r²SCAN+rVV10 with dielectric-dependent hybrid r²SCAN band edges run on F-43m ZnS(100) on F-43m AlP(100), fit 2 finished: barrier height for holes going from the film to the substrate = -0.39 eV
r²SCAN+rVV10 run on Co(0001) on MgO(110) (rock salt structure) finished: equilibrium interface separation deq = 2.16 Å
r²SCAN+rVV10 run on SnS/BiI₃ heterobilayer finished: binding energy between the layers = 13.02 meV Å⁻², interface spacing = 3.553 Å, interfacial dipole step ΔV = 0.002 eV
r²SCAN+rVV10 with HSE06 band edges run on cubic ZnSe(100)/tetragonal AlGaAs₂(001) [zincblende (100)] heterojunction, lattice match 4 (remark: not checked against measurements) finished: barrier height for holes going from the film to the substrate = -0.44 eV, barrier height for electrons going from the substrate to the film = 0.15 eV
r²SCAN+rVV10 with HSE06 band edges run on R-3m Ba3Nb2O8(0001) on Pnma SrCO3(001) finished: barrier height for holes going from the film to the substrate = 0.05 eV, barrier height for electrons going from the substrate to the film = -0.17 eV
r2SCAN meta-GGA run on P_Si at the β-Si₃N₄/Si(111) interface, 1.95·10¹⁴ at./cm² (remark: another sort of site lies lower; a nearly equal site gives another shift; energies inside the insulator are largely the cost of charging the slab; an idealized interface; this method failed its lab check) finished: energy with respect to the main interfacial site when replacing Si in the silicon interior = 0.19 eV, E(Si site, 6th atomic layer of Si) − E(main interface site) = 0.17 eV, E_rel (substitutional, Si atomic layer 3, main interface site = 0) = 0.00 eV, E(Si site, 1st atomic layer of Si) − E(main interface site) = 0.66 eV, energy at the substitutional site in the second Si atomic layer relative to the main interface site = 0.07 eV, relative defect energy of X_N in the interface, referred to the main interface site = -0.46 eV
HSE06 hybrid DFT run on N in place of Si at the interface of C49-TiSi2(010) on Si(001), 1.69×10¹⁴ per cm² (remark: another sort of site lies lower; the contact is strongly strained; an idealized interface; the same calculation in r2SCAN failed its lab check) finished: dopant segregation energy (interface minus Si bulk) = -2.49 eV, segregation energy referenced to the C49-TiSi₂ interior (negative favours the interface) = -2.64 eV, ΔE_part = E(in C49-TiSi₂) − E(in Si) = 0.15 eV
r2SCAN meta-GGA run on Te in place of Ge or Si at the interface of Ge on Si0.25Ge0.75(001), 1.59×10¹⁴ per cm² (remark: the alloy is an ordered stand-in) finished: interfacial segregation energy relative to bulk Si₀.₂₅Ge₀.₇₅ = -0.03 eV, dopant segregation energy (interface minus Ge bulk) = -0.05 eV, E(solute in Ge) − E(solute in Si₀.₂₅Ge₀.₇₅) = 0.02 eV